Compound	Space group	Case	Method	Valence band maximum below the vacuum level [eV]
CdO (cadmium monoxide)	F-43m	(110) surface, slab thickness = 14.6 Å	HSE06	6.55